First-principles data

Crystal  Space group  System  Method  Result
B₂NP  P-4m2, #115  under biaxial strain of +1.2% in the (110) plane  GFN1-xTB (tight binding)  mean atomic volume 8.9 Å3/atom
LaRu2P2  Fmmm  -  r2SCAN meta-GGA  near-Fermi-level density of states (DOS, window half-width ≈ 0.4 eV) 0.480 states/eV per atom; ω_max(Γ) of the simulation cell 396.5 cm-1
LiO₄ScZn₂  I-42m, #121  -  r2SCAN meta-GGA  mean atomic volume 11.9 Å3/atom
Zn2SSe  P-4m2  at 4.5 GPa  MACE-MPA-0 (machine-learned potential)  mean atomic volume 20.6 Å3/atom